C16H18BrNO2 (P21, #4); r²SCAN+rVV10; distance to the next valence band 0.00 eV
CuAlCOCl4 (P-1, #2); r²SCAN+rVV10; distance to the next valence band 0.00 eV
C13H13FO4 (P21, #4); r²SCAN+rVV10; distance to the next valence band 0.00 eV
GaTeSe2 (P1, #1); r²SCAN+rVV10; distance to the next valence band 0.24 eV
C14H32I4P2Se2 (P-1, #2); r²SCAN+rVV10; distance to the next valence band 0.46 eV
AcCrO4Br (C2/m); r2SCAN meta-GGA; distance to the next valence band 0.54 eV
cesium sodium bismuth chloride Cs2NaBiCl6 (R-3, #148); r²SCAN+rVV10; distance to the next valence band 0.56 eV
Mg2P2Se6 (R-3, #148); r²SCAN+rVV10; distance to the next valence band 0.29 eV
chalcopyrite ZnSnN2 (I-42d, #122); r2SCAN meta-GGA; distance to the next valence band 0.00 eV
C22H28N2O2S2 (C2, #5); r²SCAN+rVV10; distance to the next valence band 0.02 eV
Cs2PbCu2Br6 (C2/m); r²SCAN+rVV10; distance to the next valence band 0.01 eV
calcium magnesium nitride CaMg2N2 (P-3m1, #164); r2SCAN meta-GGA; distance to the next valence band 0.00 eV
C14H16N2S2 (P21/c); r²SCAN+rVV10; distance to the next valence band 0.00 eV
La6Sb4O12Te3 (Fd-3m); r2SCAN meta-GGA; distance to the next valence band 1.31 eV
titanium tin selenide TiSnSe3 (Pnma, #62); r²SCAN+rVV10; distance to the next valence band 0.07 eV
lithium magnesium aluminum sulfide LiMg2AlS4 (Pmn21, #31); r2SCAN meta-GGA; distance to the next valence band 0.00 eV
C9H16O3 (P21, #4); r²SCAN+rVV10; distance to the next valence band 0.00 eV
LiTaTeO6 (R3, #146); r2SCAN meta-GGA; distance to the next valence band 0.00 eV
BeGeSb2 (I-42d); r²SCAN+rVV10; distance to the next valence band 0.00 eV
Cs2MoO2S2 (C2/c, #15); r²SCAN+rVV10; distance to the next valence band 0.27 eV
LiTl(CO3)2 (R-3, #148); r2SCAN meta-GGA; distance to the next valence band 0.03 eV
C11H22INO2 (P21, #4); r²SCAN+rVV10; distance to the next valence band 0.00 eV
La2CoAlO6 (R-3); r²SCAN+U; distance to the next valence band 0.01 eV
Ag3SbBr2Cl6 (C2/m, #12); r²SCAN+rVV10; distance to the next valence band 0.06 eV